Compound & Case & Method & Remark & Quadrupole coupling C_Q of ²H [MHz] & Field-gradient asymmetry η \\
\hline
a-InGaZnO$_{4}$ & H atom (neighbours Ga at 1.66 Å (which has 4 O), Ga at 1.83 Å (4 O); nearest O at 2.38 and 2.40 Å) at an O vacancy holding one H (charge -1; as H on metal; the missing O was bonded to 2 Ga and 1 Zn; nearest metals Ga at 1.4 Å, Zn at 1.9 Å, Ga at 2.3 Å, Ga at 3.0 Å and Zn at 3.4 Å) & HSE06 on r2SCAN geometries & such values missed their lab check, which had only other elements; a learned potential made the glass; it may ionize in a larger cell; metals trap two of the electrons, and in HSE06 such forms are almost never as stable as charge +1 & 0.051 & 0.73 \\
a-InZnO (In:Zn = 2:1) & H atom (neighbours In at 1.82 Å (which has 4 O), In at 1.89 Å (3 O); nearest O at 2.65 and 2.82 Å) at an O vacancy holding two H (charge 0; as two H on metals; the missing O was bonded to 4 In; nearest metals In at 1.7 Å, In at 2.4 Å, In at 2.4 Å, In at 2.8 Å and Zn at 3.7 Å) & r2SCAN & such values missed their lab check, which had only other elements; a learned potential made the glass; includes a lasting rearrangement of the glass & 0.060 & 0.29 \\